Crystal; Case; Method; Shortest bond from adsorbate N to surface Rh [Å]
Rh(111) with adsorbed N2 and no other surface species or termination layer; molecular adsorption, coverage 1.01 nm⁻²; vdW-DF2; 2.00